{"formula": "orthorhombic CsHgScTe3", "sg": "Cmcm, orthorhombic", "xc": "HSEsol", "ΔEf [eV atom⁻¹]": -1.06}
{"formula": "LaLuO3", "sg": "R-3", "xc": "r²SCAN", "ΔEf [eV atom⁻¹]": -3.71}
{"formula": "monoclinic Ba(IO3)2·H2O", "sg": "C2/c, monoclinic", "xc": "r²SCAN", "ΔEf [eV atom⁻¹]": -1.11, "lab value": "formation enthalpy = -1337 kJ/mol for Ba(IO3)2(H2O) (monoclinic, 298 K)"}
{"formula": "cubic NaAcPb2", "sg": "Fm-3m, cubic", "xc": "r2SCAN+rVV10", "ΔEf [eV atom⁻¹]": -0.44}
{"formula": "triclinic Na3MnF6", "sg": "P-1, triclinic", "xc": "r2SCAN+U", "ΔEf [eV atom⁻¹]": -2.95}
{"formula": "orthorhombic NbFe2Al7", "sg": "Amm2, orthorhombic", "xc": "GGA-PBEsol", "ΔEf [eV atom⁻¹]": -0.27}
{"formula": "orthorhombic LiScBr4", "sg": "Pmc21, orthorhombic", "xc": "r2SCAN+rVV10", "ΔEf [eV atom⁻¹]": -1.86}
{"formula": "hexagonal EuHg3", "sg": "P63/mmc, hexagonal", "xc": "r²SCAN", "ΔEf [eV atom⁻¹]": -0.43}
{"formula": "rhombohedral CsTlF2", "sg": "R-3m, rhombohedral", "xc": "r2SCAN+rVV10", "ΔEf [eV atom⁻¹]": -2.36}
{"formula": "tetragonal KCuGaF6", "sg": "P-421m, tetragonal", "xc": "r²SCAN", "ΔEf [eV atom⁻¹]": -2.60}
{"formula": "K3Na(SO4)2", "sg": "P-3m1", "xc": "GGA-PBE", "ΔEf [eV atom⁻¹]": -1.85}
{"formula": "SCl8", "sg": "Cm", "xc": "rev-vdW-DF2", "ΔEf [eV atom⁻¹]": -0.26}
{"formula": "cubic BaB6", "sg": "Pm-3m, cubic", "xc": "GGA-PBE", "ΔEf [eV atom⁻¹]": -0.43, "lab value": "formation enthalpy = -0.493 eV/atom (298 K)"}
{"formula": "tetragonal MgCoO2", "sg": "I-42d, tetragonal", "xc": "r2SCAN+U", "ΔEf [eV atom⁻¹]": -2.06}
{"formula": "RbTlF4", "sg": "P-3m1", "xc": "HSE", "ΔEf [eV atom⁻¹]": -2.21}
{"formula": "rhombohedral Sc2Co17", "sg": "R-3m, rhombohedral", "xc": "r²SCAN", "ΔEf [eV atom⁻¹]": -0.07}
{"formula": "rhombohedral TlCrS2", "sg": "R3m, rhombohedral", "xc": "HSE06+D3", "ΔEf [eV atom⁻¹]": -0.93}
{"formula": "rhombohedral CaMnN2", "sg": "R-3m, rhombohedral", "xc": "GGA-PBE", "ΔEf [eV atom⁻¹]": -0.59}
{"formula": "RbKO", "sg": "P-62m", "xc": "r²SCAN", "ΔEf [eV atom⁻¹]": -1.09}
{"formula": "monoclinic La2MoO6", "sg": "P21/c, monoclinic", "xc": "r²SCAN", "ΔEf [eV atom⁻¹]": -3.08}
{"formula": "B3O4F", "sg": "Pca21", "xc": "r²SCAN", "ΔEf [eV atom⁻¹]": -2.61}
{"formula": "γ′-Fe3NiN", "xc": "GGA-PBE", "ΔEf [eV atom⁻¹]": -0.05}
{"formula": "NaMgAlF6", "sg": "P21", "xc": "r²SCAN", "ΔEf [eV atom⁻¹]": -3.69}
{"formula": "Rb2VBr4Cl2", "sg": "I4/mmm", "xc": "r2SCAN+rVV10", "ΔEf [eV atom⁻¹]": -1.63}